Computed values

crystal & space group & method & electrons' onset of fast impact ionisation by G0W0 [eV] & theoretical band gap by G0W0, as the ionisation rates use it [eV] & lifetime of electrons 15 eV above the conduction bottom by G0W0 [fs] \\
\hline
strontium hexafluorozirconate (SrZrF$_{6}$) & Cmme & G0W0@r²SCAN & 14.32 & 10.96 & 5.55 \\